Computed values

## alpha-quartz SiO2, P at the Si position paired with an interstitial F atom (P_Si–F_i), charge +1, spin 1/2, about C1 symmetry, nucleus: P with 4 O at 1.51 to 1.53 Å, part of the defect, 6.15 Å from the atom with the most spin
DFT-HSE06 results
remark: HSE06, which gave the structure, may spread the hole too far; the isotropic part lacks core polarization
A_iso(³¹P): -0.02 MHz
dipolar ³¹P hyperfine coupling T (A∥ = A_iso + 2T): 0.16 MHz

## the gas-phase dissociation SiMe2(OEt) → SiMe(OEt) + CH3
r²SCAN-D4//ωB97X-D3(BJ) results
remark: not checked against measurements
bond cleavage energy at 0 K: 2.29 eV

## Er-doped, O-deficient tetragonal Hf0.5Zr0.5O2 (P42/nmc) with Er on 12.5% of cation sites and compensating vacancies on 3.12% of O sites, fully relaxed, single Hf14Zr14Er4O62 SQS
r²SCAN+rVV10 results
average QTAIM atomic charge of Er: 2.23 e
average QTAIM atomic charge of Hf: 2.73 e
average QTAIM atomic charge of Zr: 2.69 e
average QTAIM atomic charge of O: -1.37 e

## gaseous (3-dimethylaminopropyl)dimethylindium (InMe2(dmp)), C atom (bonded to 2 H, N and C), free molecule
HSE06 ΔSCF on r²SCAN+rVV10 geometries results
remark: its lab check passed, but lacked some of these elements
C 1s binding energy (referenced to the vacuum level, calibrated to one measured line): 291.44 eV
C 1s binding energy shift relative to C bonded to 4 H in gas-phase CH4: 0.60 eV

## step c-[CH(SiCl)CHCHCHCH](ad) → c-[CH(Si)CHCHCHCH](ad) + Cl(ad) on the Si-terminated (112) facet of tetragonal-phase MoSi2
RPBE//rev-vdW-DF2 results
remark: the surface itself rearranges
activation energy from the adsorbed reactant: 0.48 eV

## a single Cu adatom on W(110) with Ag in a quarter of its top layer
r²SCAN+rVV10 results
remark: the added element's arrangement is assumed
nearest-neighbor W distance at the lowest-energy site: 2.55 Å
had at the global-minimum site (zero at the clean surface's outermost atom): 1.41 Å
QTAIM (Bader) charge at the minimum-energy site: -0.22 e
magnitude of the Hirshfeld atomic spin population N↑ − N↓ of the adatom at the minimum-energy site: 0.00 μB

## NbAs [I4_1md], suspended (001)-oriented film, 1.77 nm in thickness,, 12-atomic-layer slab, asymmetric termination, ordered H adsorption on the Nb-terminated top side at a coverage of 8.3 × 10¹⁴ atoms/cm²
PBEsol on rescaled r²SCAN geometries results
remark: not checked against measurements
[E(slab + n H) − E(slab) − (n/2) E(H2)]/n without ZPE: -0.91 eV

## HCOOH adsorbed on AlN(0001) with NH2 on 3/4 of the top Al atoms and NH3 on the remaining 1/4, coverage 1.00 per nm², reacted: split into CHO2 (unbound) and H (on N), 1 O-H bond opened
HSE06-D3//r²SCAN+rVV10 results
remark: not checked against measurements; the slab has an unscreened polarization field; other products may be lower
adsorption energy of the reacted state relative to the gas-phase molecule (negative if exothermic): -0.94 eV

## addition reaction OsO4 + Si2H6 → OsO2(SiH3O)2 in the gas phase
ωB97X-D3(BJ) results
length of the broken Si–Si bond at the product geometry: 4.16 Å
product-state Si–Si bond order from Mayer analysis (bond broken in the reaction): 0.00
Si-O distance (shorter new bond in the product): 1.67 Å
Si-O Mayer bond order (shorter new bond in the product): 1.02
Si-O distance (longer new bond in the product): 1.68 Å
Si-O Mayer bond order (longer new bond in the product): 1.01

## gas-phase reaction AuMe(PEt3) → AuMe + PEt3
ωB97M(2)//PBE0-D3(BJ) results
remark: this method missed its lab check
BDE at 298 K: 207.5 kJ/mol

## clean Cu(111) surface, surface Cu atom (bonded to 9 Cu, and to Br and Ti of the adsorbate; 0.1 Å above the adsorbate-free surface's top heavy atom; one of 2 alike) beside intact adsorbed TiBr4, adsorbate coverage of 1.14 per nm²
RPBE ΔSCF on r²SCAN+rVV10 geometries results
remark: its lab check passed, but had no case like this
BE(Cu 2p3/2) relative to the Fermi edge with single-line experimental calibration: 932.65 eV
XPS chemical shift of Cu 2p3/2 from the substrate component: -0.16 eV

## CCC adsorbed on Si-terminated IrSi(011) (axes b < a < c)
RPBE//rev-vdW-DF2 results
remark: the same calculation in rev-vdW-DF2 missed its lab check
E_f (vs. CH4(g), H2(g)): 7.22 eV

## gaseous CH, name: methylidyne
binary-encounter-Bethe (BEB) theory on Hartree-Fock orbitals with an ωB97M-V threshold results
remark: not checked against measurements
electron-impact ionization rate constant (Maxwellian EEDF, Te = 2 eV): 6.3e-17 m³/s
electron-impact ionization rate constant (Maxwellian EEDF, Te = 3 eV): 5.5e-16 m³/s
electron-impact ionization rate constant (Maxwellian EEDF, Te = 5 eV): 3.7e-15 m³/s
electron-impact ionization rate constant (Maxwellian EEDF, Te = 10 eV): 1.8e-14 m³/s

## Si-I, Al at a substitutional site paired with Au at a substitutional site (AlSi–AuSi), charge +1, spin 1/2, about Cs symmetry, nucleus: Si with 3 Si at 2.33 to 2.37 Å and 1 Au at 2.45 Å, 4.12 Å from the atom with the most spin, mean of 2 alike
PBEsol on HSE06 geometries results
net spin within the atom's Voronoi cell: 0.055 electrons

## the gas-phase dissociative ionization e⁻ + Bi(NH2)2 → Bi(NH2)⁺ + NH2 + 2 e⁻
CCSD(T)//ωB97X-D3(BJ) results
remark: not checked against measurements
thermochemical threshold at 0 K: 9.23 eV

## Ga adatom on porous free-standing graphene lacking one six-atom ring, with 6 in-plane N atoms taking the place of the rim atoms
RPBE on r²SCAN+rVV10 geometries results
remark: not checked against measurements; leaving the opening costs more
barrier to cross the sheet from its landing position: 0.09 eV